DFT results

With DFT-r2SCAN, we obtain for Zr3TaNi2 (space group Fmm2) a perceptual lightness L* of 83, a redness (a*) of -1, a b* of 7 and a CIELAB chroma C* of 7. With DFT-r2SCAN, we obtain for TaPt9Al2 (space group P4/mmm) a perceptual lightness L* of 82, a redness (a*) of -2, a b* of -1 and a CIELAB chroma C* of 2. Calculations on Zr2Ir3In2 intermetallic (space group R-3m) with DFT-r2SCAN yield a perceptual lightness L* of 74, a redness (a*) of -1, a b* of 6 and a CIELAB chroma C* of 6. With DFT-r2SCAN, we obtain for Ir2HfGa intermetallic (space group P4/mmm) a perceptual lightness L* of 72, a redness (a*) of 3, a b* of -3 and a CIELAB chroma C* of 4. Calculations on the lanthanum copper germanide LaCu2Ge2 (space group P4/nmm) with DFT-r2SCAN yield a perceptual lightness L* of 76, a redness (a*) of 0.00, a b* of 0.00 and a CIELAB chroma C* of 0.00. Calculations on the magnesium gold telluride MgAu5Te (space group P4/mmm) with DFT-r2SCAN yield a perceptual lightness L* of 82, a redness (a*) of 0.00, a b* of 3 and a CIELAB chroma C* of 3. With DFT-r2SCAN, we obtain for Ca2ZrPt7P3 (space group I-4m2) a perceptual lightness L* of 76, a redness (a*) of 2, a b* of 4 and a CIELAB chroma C* of 5. Calculations on TiZrGe2Sb2 (space group P4mm) with DFT-r2SCAN yield a perceptual lightness L* of 78, a redness (a*) of -1, a b* of 0.00 and a CIELAB chroma C* of 1. Calculations on AlZnIr2Co2V2 (space group P-4m2) with DFT-r2SCAN yield a perceptual lightness L* of 81, a redness (a*) of -4, a b* of 1 and a CIELAB chroma C* of 4. With DFT-r2SCAN, we obtain for Y5Cu3 intermetallic (space group P4/mmm) a perceptual lightness L* of 78, a redness (a*) of 0.00, a b* of 16 and a CIELAB chroma C* of 16. Calculations on Ba2ZnSi (space group Amm2) with DFT-r2SCAN yield a perceptual lightness L* of 70, a redness (a*) of 0.00, a b* of -2 and a CIELAB chroma C* of 2. Calculations on niobium diarsenide (NbAs2) (space group C2/m) with DFT-r2SCAN yield a perceptual lightness L* of 75, a redness (a*) of 1, a b* of -1 and a CIELAB chroma C* of 1. Calculations on Y2ZrIn (space group P4/mmm) with DFT-r2SCAN yield a perceptual lightness L* of 76, a redness (a*) of -3, a b* of -1 and a CIELAB chroma C* of 3. With DFT-r2SCAN, we obtain for Os2Ca2Ge2C (space group C2/m) a perceptual lightness L* of 69, a redness (a*) of 0.00, a b* of -3 and a CIELAB chroma C* of 3. Calculations on Ca2Ag4InSn3 intermetallic (space group P-4m2) with DFT-r2SCAN yield a perceptual lightness L* of 76, a redness (a*) of 6, a b* of 3 and a CIELAB chroma C* of 7. With DFT-r2SCAN, we obtain for Nb4GeC2P (space group P-6m2) a perceptual lightness L* of 78, a redness (a*) of -1, a b* of 4 and a CIELAB chroma C* of 4.